Calculated properties

Task: estimate the r²SCAN result for tantalum carbide (Fm-3m) (in tension along [110], other stresses relaxed) (remark: this method missed its lab check; in r2SCAN an instability sets in before the peak).
Answer: ideal tensile strength (first maximum of the true stress) 63.4 GPa and ideal strength to Young's modulus ratio 0.120

Q: What does binary-encounter-Bethe (BEB) theory on Hartree-Fock orbitals with an ωB97M-V threshold give for gaseous GeMe3Br (name: bromotrimethylgermane) (remark: this method missed its lab check)?
A: The peak total electron-impact ionisation cross-section is 16.3 Å².

Q: What does PBEsol ΔSCF on r2SCAN+rVV10 geometries give for an F atom (bonded to B) of intact adsorbed BF3 on pristine monoclinic HfO2(001) (coverage 0.95 per nm²) (remark: not checked against measurements; the surface is metastable, as it has a lower form; partly dissociated, with a bond stretched by over 18%; at best metastable, as a reacted form is lower; a bond of the surface opens)?
A: The F 1s core-level shift (CLS) from the line of F bound to B in gas-phase BF3 is -2.75 eV.

Q: What does rev-vdW-DF2 give for an ordered monolayer of the thiol C18H38S (R-SH → RS* + ½ H2, R = octadecyl) on unmodified nickel (111) (4.81 molecules per nm², 1 per cell) (remark: this kind of calculation missed its lab check; such changes were mostly too negative)?
A: The WF shift vs. uncoated substrate is -1.88 eV.

Task: estimate the RPBE result for a Si dangling bond (backed by three Si) near the interface of HfSiO4 on Si(001) (0.6 Å into the Si from interface 1, the upper (001) face of Si against HfSiO4, total charge 0, reaction: Si• + H2 → Si-H + H) (remark: one path at one site in one model; the same calculation in HSE06 missed its lab check).
Answer: reaction energy from isolated reactants to isolated products 1.34 eV

Task: estimate the DD-PBE0 on HSE06 geometries result for a Cr substitutional on B (CrB) in boron nitride (F-43m) (charge -1, spin 2, about Cs symmetry, nucleus: Cr with 4 N at 1.84 to 1.87 Å, part of the defect and with the most spin) (remark: transition-metal guests' couplings missed their lab check; the orbital term is left out, and may be large).
Answer: isotropic component of the chromium-53 hyperfine tensor 15.8 MHz and anisotropic hyperfine constant b of ⁵³Cr (A∥ = a + 2b) 6.68 MHz

Q: What does optB88-vdW//rev-vdW-DF2 give for the reaction TiCpCl3* + SiH3* → TiCpCl2* + SiH3Cl* on Si-terminated C49-TiSi2(021) (axes a < c < b) (remark: this method puts whole depositions too far uphill; an adsorbed state has a lower form, perhaps behind a barrier; the surface itself rearranges)?
A: The reaction energy at infinite separation of the adsorbed species is -0.65 eV.

Task: estimate the PBEsol at r2SCAN's lattice result for a C–Li defect pair (CN–LiAl) in wurtzite aluminum nitride (P6_3mc) (charge -2, C3v symmetry).
Answer: interatomic distance d_C–Al from the defect C, averaged over 3 adjacent Al atoms 1.893 Å and interatomic distance d_Li–N from the defect Li, averaged over 3 adjacent N atoms 1.983 Å

Task: estimate the RPBE//r2SCAN+rVV10 result for the removal of one surface atom as CCl(g) on diamond(111), with one H on each top C atom, after adsorbing 1.1 HCl per nm² (0.88 nm² cell) (remark: not checked against measurements; a rebuilt layer, which a real surface needn't reach; an upper bound).
Answer: removal energy at the easiest site found, with any ligands taken from the surface 8.78 eV

Q: What does DD-PBE0 give for F on O's site in amorphous Ga-Zn oxide (Ga:Zn = 1:1) (at an O site originally bonded to Ga at 1.85 Å, Ga at 1.89 Å, Zn at 2.12 Å, Zn at 2.25 Å) (remark: a learned potential made the glass; not checked against measurements; one site in one model)?
A: The Fermi level, counted upwards from the conduction band minimum, at which the ion takes two electrons and parts into a neutral O vacancy and a distant ion (charge +1) is -0.27 eV.

Q: What does RPBE ΔSCF on r2SCAN+rVV10 geometries give for a Pt atom (bonded to 4 C, and to Ta of the surface) of intact adsorbed Pt(MeCp)Me3 on clean, distorted cubic TaN(100) surface (coverage 0.65 per nm²) (remark: not checked against measurements; the thin slab distorts; the surface is metastable, as it has a lower form; partly dissociated, with a bond stretched by over 18%; the slab is probably too thin, so it may be 0.4 eV off; less sure for a transition metal in a compound)?
A: The core-level Pt 4f7/2 binding-energy shift (relative to Pt bonded to 8 C in gaseous Pt(MeCp)Me3, after adding the adsorbate-free surface's work function) is -2.66 eV.

Q: What does HSE06-D3(BJ)//r2SCAN+rVV10 give for the reaction SiH2Cl2(g) → SiH2Cl* + Cl* (dissociative adsorption; SiH2Cl goes to the Ga adatom and Cl to the Ga rest atom) at an adatom and the nearest rest atom (bare Ga and bare Ga) on GaN (0001) surface, 2×2, Ga adatoms, otherwise adsorbate-free (1.05 nm² cell) (remark: not checked against measurements)?
A: The reactant adsorption energy (negative if bound) is -0.84 eV and the energy of the product at the best site found, relative to the separated reactants is -2.47 eV.